Calculated properties

| crystal | symmetry | system | functional | remark | ¹⁷⁷Hf isotropic hyperfine parameter a_iso [MHz] | ¹⁷⁷Hf dipolar HFC A_dip (A∥ = A_iso + 2A_dip) [MHz] |
|---|---|---|---|---|---|---|
| monoclinic HfO2 | P2_1/c, monoclinic | Mo_Hf center, charge -3, spin 1/2, about C1 symmetry, nucleus: Hf with 7 O at 1.99 to 2.41 Å and 1 Mo at 2.74 Å, 2.74 Å from the atom with the most spin | PBEsol on HSE06 geometries | hardly checked against measurements for such a metal; this charge is never the stable one; the isotropic part lacks core polarization | -13.6 | -0.45 |